Calculated properties

Compound & Case & Functional & Remark & Surface energy σ (mean of both faces, relative to the crystal and free H2O at 0 K) [J/m2] & Adsorption energy per H$_2$O relative to the bare film (negative if favorable) [eV] \\
\hline
substrate-free Hf$_{0.5}$Zr$_{0.5}$O$_2$ film 4 cation layers thick, cut parallel to the (110) plane of the non-polar Pbcn crystal & Miller indices referred to a 5.0 × 5.7 × 5.2 Å cell, alternating Hf and Zr planes, 2 H$_2$O adsorbed per 39 Å² cell on each surface & r²SCAN on r²SCAN+rVV10 geometries & the same calculation in r2SCAN+rVV10 missed its lab check & -0.01 & -1.910 \\